Computed values

| compound | space group | system | theory | remark | result |
|---|---|---|---|---|---|
| monoclinic CaOCl | C2/m | nanosheet, 2 layers thick | vdW-DF-C09 | doubtful | conduction-band effective mass 0.86 m₀ |
| Pd8SeS | P-4 | - | MS0 | doubtful: it includes the strain energy of another functional's geometry | ΔH_f -0.1 eV per atom |
| Ca3Ag2 | P4/mbm | - | HSE12s+SOC | - | calculated energy band gap 0.0 eV |
| tetragonal CaIr₄Si₂ | P4₂/mnm | - | r²SCAN | - | lattice parameter along the a axis 7.581 angstrom; c-axis lattice parameter 3.824 angstrom |
| In6GaP4As3 | Cm | neutral As vacancy (site 1 of 3), 28-atom cell, from the pure elements | r2SCAN+D3(BJ)-ATM | doubtful: it includes the strain energy of another functional's geometry | energy of formation 3.1 eV |
| Nb3Br8 | - | W substituting for Nb in a sheet, 1 in 9 | r2SCAN+SOC | doubtful: the average over energy may be far from the value at the Fermi level itself, and can even change the other way | density of electronic states g(E) within roughly 0.4 eV on either side of the Fermi level 0.218 states/eV per atom |
| Mg3Y3PtPd2 | P-62m | (10-10) surface, 19.0 Å film | LDA | - | work function φ 3.3 eV |
| Ta₆Co₇ mu phase | - | - | EAM (force field) | - | wavenumber of the lowest-lying optical phonon at the Brillouin zone centre (negative if imaginary) 50.85 1/cm |
| (112̄0) rhombohedral BaSrPtSi surface | R3m | film 10.7 angstroms in thickness | r2SCAN+SOC | - | density of electronic states g(E) within roughly 0.2 eV on either side of the Fermi level 0.738 states/eV per atom |
| monoclinic Sc₄InAl₂N₇ | Cm | neutral N monovacancy (V(N)) (site 5 of 7), 42-atom supercell, elemental reference states | SevenNet-0 (machine-learned potential) | - | energy of formation 3.5 eV |
| tetragonal ordered AcOBr₀.₂₅Cl₀.₇₅ | I4mm | - | PBEsol | - | bulk elastic modulus 70 GPa |
| tetragonal Hf₂Pd₉Bi | P4/mmm | neutral Pd monovacancy (V(Pd)) (site 3 of 4), 24-atom supercell | vdW-DF2 | - | density of electronic states g(E) within roughly 0.4 eV on either side of the Fermi level 0.363 states/eV per atom |